Computed values

the surface reaction Mo(CH2CHCH2)* + O* = Mo* + CH2CH(CH2)O* on the (110) facet of Mo was studied in rev-vdW-DF2 (remark: this method missed its lab check; only an estimate, as no saddle converged), where its activation energy Ea (reference: reactants adsorbed separately) equals 2.01 eV.
Within r2SCAN+rVV10//rev-vdW-DF2, the reaction acac* + CH3OH* → Hacac* + CH3O* on Ru(10-11) (Hacac: acetylacetone (enol), acac: acetylacetonate) (remark: the same calculation in rev-vdW-DF2 missed its lab check) is found to have an activation energy Ea (reference: reactants adsorbed separately) of 0.58 eV.
Within optB88-vdW//rev-vdW-DF2, cyclo[CH2CHCHCHCH2CHCHCH]* + O* → cyclo[CCHCH2CHCHCHCH2CH]* + OH* on Rh(111) (remark: the same calculation in rev-vdW-DF2 missed its lab check) is found to have an activation energy Ea (reference: reactants adsorbed separately) of 1.61 eV.